1. ScIn3Al2N6 (Cm, no. 8): PET-OMAD-S (machine-learned potential) (remark: without LO-TO splitting) ω_max(Γ) 684 cm⁻¹
2. ordered Ga0.5Al0.5P0.5Sb0.5 (R3m, no. 160), -1.5% (10-10) biaxial strain: PET-OMat-S (machine-learned potential) (remark: without LO-TO splitting) ω_max(Γ) 378 cm⁻¹
3. InAlAsBi (Pmm2, no. 25): PET-OMat-S (machine-learned potential) (remark: without LO-TO splitting) ω_max(Γ) 294 cm⁻¹
4. Mg7SeTe6 (R-3m, no. 166): PET-OMAD-S (machine-learned potential) (remark: without LO-TO splitting) ω_max(Γ) 274 cm⁻¹